Q: What does optB88-vdW, Reuss's bound, as under hydrostatic pressure give for monoclinic niobium triselenide (NbSe3) (P2_1/m)?
A: The compression modulus is 39 GPa.